DFT results

loss of one H atom from adsorbed H2O to the surface, forming OH* and H*, on Si-terminated MoSi2(112) in the tetragonal phase / harmonic transition-state theory on r2SCAN+rVV10//rev-vdW-DF2 (remark: the same calculation in rev-vdW-DF2 missed its lab check on barriers) / log10 of the forward rate constant in s⁻¹ at 200 °C 9.0 / log10 of the forward rate constant in s⁻¹ at 300 °C 9.5 / log10 of the forward rate constant in s⁻¹ at 400 °C 9.8 / log10(k_rev/s⁻¹) at 300 °C, per site at unit coverages -4.2 / log10 of the reaction probability per gas-surface collision at 300 °C -1.3